| Formula | Space group | Method | Result |
|---|---|---|---|
| LiBa2AlS4 | P21/m | r2SCAN+rVV10 | elastic constant C11 91.7 GPa; elastic constant C12 27.8 GPa; elastic constant C13 36.8 GPa; elastic constant C22 79.3 GPa; elastic constant C23 21.3 GPa; elastic constant C33 93.0 GPa |
| YGaAl2 | Cmcm | DFT (r2SCAN) | Al-site V_zz -0.84 ×10²¹ V/m²; (V_xx − V_yy)/V_zz at the Al site 0.97; magnitude of the Al quadrupole coupling constant 2.96 MHz; max. NQR freq. (Al) 0.788 MHz |
| BaSr4H10 | R-3m | DFT (r2SCAN) | mean atoms-in-molecules (AIM) basin volume for Ba 28.1 Å³; mean atoms-in-molecules (AIM) basin volume for Sr 20.2 Å³; mean atoms-in-molecules (AIM) basin volume for H 15.5 Å³ |
| Zr2V4Ga3C3 | C2/c | DFT (r2SCAN) | ρλ along the worst axis 46.5 ×10⁻¹⁶ Ω m² |
| CaY3Fe | Pm-3m | DFT (r2SCAN) | CIELAB lightness 79; a* (CIELAB colour) 3; CIELAB b* (+ yellow, − blue) 4; C*_ab 5 |
| K2VTe3O12 | R-3m | DFT (r2SCAN) | splitting between the top valence band and the next same-spin band 1.62 eV |
| ScCo3Si2 | P6/mmm | DFT (r2SCAN) | unscreened Drude plasma energy 4.25 eV; minimum principal-axis bare plasma energy ħω_p,min 2.55 eV; ħω of the lowest plasmon 20.29 eV; −ε_1/ε_2 at 633 nm 0.18; percentage of solar radiation absorbed by an opaque slab 42 %; fraction of daylight transmitted by a 10-nm-thick film 33 % |
| Dy2CoGa8 | P4/mmm | DFT (r2SCAN) | distance between the nearest cobalt and gallium atoms 2.45 Å; closest Ga–Ga contact distance 2.54 Å; distance between the nearest dysprosium and gallium atoms 2.96 Å |